First-principles data

* α-cristobalite SiO2(101) with 4.9 single silanols per nm², O atom (in C7H12HfNO2; bonded to O and Hf) of the adsorbed product of the step O-Hf(C5H5)(NMe2)2* + H2O2 → O-Hf(C5H5)(NMe2)(OOH)* + HNMe2 (earlier: HfCp(NMe2)3 binds at O-H and loses NMe2 as HNMe2), coverage 0.61 per nm²: r²SCAN+rVV10 (remark: the product may have lower forms) O-O bond distance 1.48 Å, bonded O–Hf distance 1.99 Å, height above the topmost non-hydrogen atom of the adsorbate-free surface 2.4 Å
* isolated slab of 6 cation layers cleaved from bulk α-Al2O3 (corundum, R-3c) along the (0001) plane, indexed on a 4.8 × 4.8 × 13.0 Å cell, bare: one-shot HSE06 on r²SCAN+rVV10 orbitals and geometries (remark: not checked against measurements; the k-mesh can miss a band edge) E_vac − E_CBM(bulk) averaged over both faces -0.54 eV
* monoclinic O2Zr in P2_1/c, defect pair of H in an interstitial position and F in an interstitial position, charge -1, spin 1/2, about C1 symmetry, nucleus: Zr with 7 O at 2.06 to 2.23 Å, 3.42 Å from the atom with the most spin: PBEsol on HSE06 geometries (remark: this charge is never the stable one) net spin within the atom's Voronoi cell 0.041 electrons
* an O vacancy in amorphous In-Zn oxide (In:Zn = 1:3), 153-atom sample no. 5: HISS + transition-state theory with r²SCAN prefactors (remark: a learned potential made the glass; not checked against measurements) common logarithm of the defect's effective diffusion coefficient in cm² s⁻¹, 100 °C, E_F = E_C, trapping at charge 0 included -25.6, common logarithm of the defect's effective diffusion coefficient in cm² s⁻¹, 200 °C, E_F = E_C, trapping at charge 0 included -19.8, common logarithm of the defect's effective diffusion coefficient in cm² s⁻¹, 300 °C, E_F = E_C, trapping at charge 0 included -16.0, common logarithm of the defect's effective diffusion coefficient in cm² s⁻¹, 400 °C, E_F = E_C, trapping at charge 0 included -13.3